DFT results

At the PBEsol+DMFT level, D03 GaFe₃ shows a max. long-lived d moment (PM state) of 2.349 μ_B and a largest instantaneous d-shell magnetic moment of 2.628 μ_B. At the vdW-DF-C09 level, an As atom occupying a N lattice site (As_N) in cubic manganese gold nitride (Mn₃AuN) (space group Pm3̄m) (1 in 8) (remark: not the ground state) shows an electronic density of states near the Fermi level (within about 0.4 eV) of 0.591 states/eV per atom, a near-EF spin polarization of -15.74 %, a total spin moment per cell of 79.63 μ_B and a maximum local spin moment of 3.369 μ_B.